Crystal	Symmetry	Functional	Average DOS within approximately ±0.2 eV of the Fermi level [states/eV per atom]
SiWSe5	No. 107	DFT-PBE	0.402